First-principles data

| compound | symmetry | system | theory | E_f [eV] |
|---|---|---|---|---|
| PtTa2O7 | C2/c, #15 | neutral O vacancy, O-rich | DFT-r2SCAN | 3.08 |
| Cs6Ag3BiTa2Te12 | C2/c, #15 | neutral Ag vacancy, Ag-rich | r2SCAN+rVV10 | 0.78 |
| CaMgO2 | Pmmn | neutral O vacancy, O-rich | DFT-r2SCAN | 7.10 |
| MgZrS3 | R-3, #148 | neutral S vacancy, S-rich | r2SCAN+rVV10 | 4.13 |
| AuPaO4 | I4/mcm, #140 | neutral O vacancy, O-rich | DFT-r2SCAN | 2.17 |
| Li13W15N28 | P-3, #147 | neutral N vacancy, N-rich | DFT-r2SCAN | 0.79 |
| Bi2Nb3S6 | P6_3/mcm, #193 | neutral Bi vacancy, Bi-rich | DFT-r2SCAN | 1.23 |
| NiRu | Pmmn, #59 | neutral Ni vacancy, Ni-rich | DFT-r2SCAN | 1.70 |
| Ra4CuAsS3 | P-3m1, #164 | neutral S vacancy, S-rich | DFT-r2SCAN | 4.84 |
| ordered Hf0.5Ti0.5N | P6_3/mmc, #194 | neutral N vacancy, N-rich | DFT-r2SCAN | 3.37 |
| NiSeO4 | Cmcm, #63 | neutral O vacancy, O-rich | r2SCAN+U | 0.96 |
| SrLa3Al4O12 | Im-3m, #229 | neutral O vacancy, O-rich | DFT-r2SCAN | 0.37 |
| Ni2Pt | I4_1/amd, #141 | neutral Ni vacancy, Ni-rich | DFT-r2SCAN | 1.11 |
| WFePt2 | Pmmn, #59 | neutral Fe vacancy, Fe-rich | DFT-r2SCAN | 1.45 |
| NiMn3Mo2N6 | R3m, #160 | neutral N vacancy, N-rich | DFT-r2SCAN | 0.51 |
| SiC | Pbam, #55 | neutral Si vacancy, Si-rich | DFT-r2SCAN | 7.10 |
| Lu3CuS5 | P2/m, #10 | neutral S vacancy, S-rich | r2SCAN+rVV10 | 3.03 |
| MgMo3S4 | P-1, #2 | neutral S vacancy, S-rich | r2SCAN+rVV10 | 3.71 |
| CuAl3O6 | Cm, #8 | neutral O vacancy, O-rich | DFT-r2SCAN | 1.65 |
| Tl2Mg12Cd4InAlSe18 | Pm | neutral Cd vacancy, Cd-rich | DFT-r2SCAN | 0.64 |
| ordered ErW0.125Mo0.875O3 | P-1, #2 | neutral Mo vacancy, Mo-rich | r2SCAN+U | 0.78 |
| Ca4ReN4 | P-1, #2 | neutral N vacancy, N-rich | DFT-r2SCAN | 2.88 |
| NiTeO3 | P6_3, #173 | neutral O vacancy, O-rich | r2SCANh | 3.37 |
| TiB4O2N4 | P-1, #2 | neutral N vacancy, N-rich | DFT-r2SCAN | 6.76 |